First-principles data

Compound, Case, Theory, Remark, Net s spin on the atom (in its PAW sphere) [electrons], Net p spin on the atom (in its PAW sphere) [electrons], Net d spin on the atom (in its PAW sphere) [electrons]
amorphous InGaZnO4 of low density (5.24 g/cm³), "In atom (neighbours O at 2.03, 2.03, 2.13, 2.27 and 2.35 Å; nearest metal Zn at 3.08 Å; 3.29 Å from the defect) at an O vacancy holding one H (charge 0; as H on metal; the missing O was bonded to 2 In and 1 Ga; nearest metals Ga at 2.0 Å, In at 2.3 Å, In at 2.9 Å, Ga at 3.0 Å and In at 3.5 Å)", LAK on r2SCAN geometries, a learned potential made the glass; it may ionize in a larger cell; this form is never the stable one in HSE06, 0.011, 0.004, 0.002